With hybrid DFT (HSE06), we obtain for ordered Hg0.75Zn0.25Se (I-42m) a calculated widest gap near the Fermi level of 0.381 eV and a calculated gap between filled and empty levels of 0.381 eV.
With hybrid DFT (HSE06), we obtain for an As-on-Al substitution in Ca4Al6O13 (I-43m) (8.33% As doping) a calculated widest gap near the Fermi level of 4.438 eV and a calculated gap between filled and empty levels of 4.438 eV.
Calculations on a Mn-on-Si substitution in chalcopyrite ZnSiAs2 (site fraction 1/10) with hybrid DFT (HSE06) yield a calculated widest gap near the Fermi level of 1.217 eV, a calculated gap between filled and empty levels of 0.000 eV, a net spin moment of the cell of 3 μB and a largest spin moment on one atom of 4.047 μB. In experiments on undoped ZnSiAs2 (chalcopyrite, I-42d), the band gap is 1.7 eV (300 K, direct).
With hybrid DFT (HSE06), we obtain for PdSi7O16 (P1) (far pair) a calculated widest gap near the Fermi level of 2.173 eV, a calculated gap between filled and empty levels of 1.966 eV, a net spin moment of the cell of 4 μB and a largest spin moment on one atom of 0.787 μB.